CaZnAsCl, sulfur-for-chlorine substitution in a sheet, 1 out of 8 | DFT-LDA (remark: doubtful) | total spin moment m$_{s}$ of the cell: 0.000 μ_B | maximum site-projected spin moment: 0.000 μ_B
cubic TiMnIrGe (F$\bar{4}$3m), neutral missing iridium atom, 32-atom supercell | r2SCAN+rVV10 (remark: doubtful) | total spin moment m$_{s}$ of the cell: 3 μ_B | maximum site-projected spin moment: 3.678 μ_B
Ba6PtNi (P-31c), Pd substituting for Pt, 1 in 4 | SCAN+rVV10 | density of electronic states g(E) within roughly 0.4 eV on either side of the Fermi level: 0.818 states/eV per atom
tetragonal Mn$_{4}$Co$_{5}$Ga (P4/mmm) | DFT (PBEsol) | density of electronic states g(E) within roughly 0.4 eV on either side of the Fermi level: 0.799 states/eV per atom | spin polarization near the Fermi level: 71.19 % | maximum site-projected spin moment: 2.729 μ_B
orthorhombic Ga$_{2}$AlPAs$_{2}$ (Imm2), (010) surface, t$_{film}$ = 11.9 Å | GW (G0W0@r2SCAN) | calculated energy band gap: 1.8 eV
In$_{2}$GaV$_{3}$C$_{3}$Ge$_{3}$, isolated sheet | WC (remark: doubtful: it includes the strain energy of another functional's geometry) | alloy formation energy referenced to the corresponding InVCGe and GaVCGe sheets: -10.58 meV atom⁻¹
monoclinic CuZrBr$_{6}$ (C2), neutral hydrogen interstitial, 32-atom supercell | rVV10 | total spin moment m$_{s}$ of the cell: 3 μ_B | maximum site-projected spin moment: 0.395 μ_B
monoclinic ordered ZnS$_{0.375}$Se$_{0.25}$Te$_{0.375}$ (Pm) | r2SCAN+SOC | calculated largest gap near E$_{F}$: 1.224 eV | calculated electronic gap between occupied and empty levels: 1.224 eV
orthorhombic scandium(III) telluride (Fddd) | HISS | calculated energy band gap: 1.0 eV
Ti3V2N4 (C2/m), (001) surface, 12.4 Å film | r2SCAN meta-GGA | density of electronic states g(E) within roughly 0.2 eV on either side of the Fermi level: 0.580 states/eV per atom
Cs2AgAuCl6 (I4/mmm) | r2SCAN meta-GGA (remark: doubtful: two programs disagree under PBEsol) | electron effective mass: 0.35 m_0
Zn4P6N12Se (I-43m), neutral Se-on-P antisite, 46-atom cell | r2SCAN meta-GGA | total spin moment m$_{s}$ of the cell: 1 μ_B | maximum site-projected spin moment: 0.146 μ_B
tetragonal LaAu$_{3}$In$_{4}$ (P4/mmm) | r2SCAN meta-GGA | lattice parameter a: 4.542 angstrom | unit-cell parameter c: 9.244 angstrom
Co3AgCu3 (R3m), (11-20) surface, 5.1 Å film | DFT-LDA | workfunction: 4.4 eV
Fe6Pt5Ni (Immm) | PET-OMat-S (machine-learned potential) | lowest optical phonon frequency at Γ (imaginary shown as negative): 84.60 cm^-1
MgPt2Ni (P4/mmm), neutral Ni-on-Mg antisite, 32-atom cell | r2SCAN meta-GGA | mean radial displacement of the defect's first coordination shell (positive outward): -0.045 angstrom | maximum host-atom displacement: 0.050 angstrom
orthorhombic Y$_{3}$Sc$_{2}$InN$_{6}$ (Cmmm) | DFT (PBEsol) | cell volume per atom: 13 Å³/atom
tetragonal Pt$_{17}$AuAg$_{9}$ (I4mm) | DFT-LDA | density of electronic states g(E) within roughly 0.4 eV on either side of the Fermi level: 1.011 states/eV per atom
Hg3Te2S (C2) | DFT (PBEsol) | mean Te–neighbor distance (4 nearest neighbors): 2.918 angstrom | mean S–neighbor distance (4 nearest neighbors): 2.757 angstrom
SnAt2, Al substituting for Sn in a sheet, 1 in 12 | DFT (PBEsol) | VBM depth below vacuum: 4.3 eV
hexagonal Zr$_{2}$N$_{2}$Se (P6$_{3}$/mmc), (10$\bar{1}$1) surface, t$_{film}$ = 12.2 Å | HSE06 hybrid DFT | E$_{vac}$ − E$_{CBM}$: 4.2 eV
HBiSe$_{2}$O$_{6}$, neutral missing oxygen atom (site 4 of 6) in a sheet, 30-atom supercell | DFT (PBEsol) (remark: doubtful) | VBM depth below vacuum: 5.2 eV
tetragonal RhCo$_{4}$Al$_{5}$ (P4/mmm), (110) surface, t$_{film}$ = 8.1 Å | DFT (PBEsol) | surface formation energy: 2.3 J/m2
rhombohedral YRh$_{2}$PdGa$_{4}$ (R$\bar{3}$m) | r2SCAN meta-GGA | calculated energy band gap: 0.0 eV
tetragonal NbRhAu (I4mm), (100) surface, t$_{film}$ = 8.4 Å | DFT (PBEsol) | workfunction: 4.5 eV
monoclinic K$_{4}$AuCuAs$_{2}$ (C2/m), cadmium-for-gold substitution, 1 out of 4 | r2SCAN meta-GGA (remark: doubtful: the k-mesh, or the interpolation on it, may be too coarse) | average of the 2 shortest interatomic distances from the doping site: 2.565 angstrom
tetragonal MnCu$_{4}$S$_{5}$ (I$\bar{4}$), (100) surface, t$_{film}$ = 12.1 Å | DFT (PBEsol) | workfunction: 5.5 eV
SrAu2Ga (P63/mmc), Ag substituting for Au, 1 in 16 | DFT (PBEsol) | energy of substitution: 0.5 eV
orthorhombic ordered In$_{0.375}$Ga$_{0.375}$Al$_{0.25}$P (Pmm2), sulfur-for-phosphorus substitution (next to 1 Al, 1 Ga and 2 In), 1 out of 16 | r2SCAN meta-GGA | lattice parameter a: 3.963 angstrom | lattice parameter b: 8.034 angstrom | unit-cell parameter c: 11.24 angstrom | average of the 4 shortest interatomic distances from the doping site: 2.533 angstrom | volume change per atom: 0.393 %
tetragonal Fr$_{4}$OCl$_{2}$ (I4/mmm), fluorine-for-oxygen substitution, 1 out of 5 | HSE06 hybrid DFT | calculated largest gap near E$_{F}$: 1.121 eV | maximum site-projected spin moment: 0.005 μ_B
orthorhombic W$_{8}$Ge$_{2}$GaSi$_{13}$ (Imm2), distant dopant pair | rev-vdW-DF2 (remark: doubtful: it includes the strain energy of another functional's geometry) | defect pairing energy (negative when pairing is favourable): 0.279 eV
tetragonal La$_{2}$Pd$_{3}$IrSn$_{4}$ (P$\bar{4}$m2) | DFT (PBEsol) | density of electronic states g(E) within roughly 0.4 eV on either side of the Fermi level: 0.594 states/eV per atom